Within r²SCAN+rVV10, RbAlSiTe4 in P4/nbm is found to have a cell volume per atom of 36.8 A^3/atom.

Within r2SCAN, NiPtInSb in P3m1 is found to have a cell volume per atom of 18.7 A^3/atom.

Sb2O2(SO4) in C2/c was studied in r²SCAN+D4, where its cell volume per atom equals 15.0 A^3/atom.

BaCd2P2 in P-3m1 was studied in r²SCAN+rVV10, where its cell volume per atom equals 25.4 A^3/atom.

Within r²SCAN+rVV10, SnGeBrF3 in P21 is found to have a cell volume per atom of 20.8 A^3/atom.

Within r2SCAN, KTi3Bi3Te in Fmm2 is found to have a cell volume per atom of 26.4 A^3/atom.

SrCd6Bi in P4/mmm was studied in PBE, where its cell volume per atom equals 25.9 A^3/atom.

Within r2SCAN, KNa2B3O6 in Cc (no spin) is found to have a cell volume per atom of 12.0 A^3/atom.